1. diamond cubic Si [Fd-3m], B on Si's site next to interstitial Ni, charge -1, atom: B with 1 Ni at 2.02 Å and 4 Si at 2.03 to 2.14 Å, part of the defect: HSE06 ΔSCF on r2SCAN geometries (remark: such values missed their lab check, which had only other elements; one k-point can split like atoms by about 0.3 eV) core-level B 1s binding-energy shift (relative to B on Si's site at charge -1) 0.24 eV
2. a-InGaZnO4 (cooling rate 270 K/ps), In atom (bonded to 6 O at 2.04 to 2.56 Å), defect-free, melt-quenched sample 2: LAK on r2SCAN geometries (remark: such values missed their lab check, which had only other elements; a learned potential made the glass) quadrupole coupling C_Q of ¹¹⁵In -337 MHz
3. H-saturated 4H-SiC(000-1) with single-bilayer steps, reaction NH3(g) + H* → NH2* + H2(g) (exchange with a surface group; the two bonds swap partners) at a surface Si atom at a step's edge, in-plane supercell area 2.62 nm²: ωB97M-V//r2SCAN+rVV10 with a CCSD(T) cluster correction (remark: not checked against measurements) activation barrier (from the adsorbed state) 2.84 eV, transition-state energy (relative to the separated reactants) 2.60 eV, reverse barrier (from the adsorbed products) 3.04 eV, overall barrier (largest rise from any state to a later one, desorption included) 2.84 eV
4. bare NiAl(110) surface, surface Ni atom (bonded to H, 6 Al and 4 Ni, and to B of the adsorbate; 0.1 Å below the adsorbate-free surface's top heavy atom) beside intact adsorbed BH3, surface coverage 1.08 nm⁻²: RPBE ΔSCF on r2SCAN+rVV10 geometries (remark: its lab check passed, but had no case like this) core-level Ni 2p3/2 binding energy (from the Fermi level, calibrated to one measured line) 852.89 eV, core-level Ni 2p3/2 binding-energy shift (relative to the substrate's own line) 0.02 eV